Calculated properties

Formula  Space group  Theory  Net moment [μB per atom]
Rb2Cr4O13  P2_1/c  r²SCAN  0.00
AgCd2InS4  Pmn21  r2SCAN+rVV10  0.00
Ba8In5Ta5O27  P-3m1  r²SCAN  0.00
Pb15NiS32  I4  HSE  0.00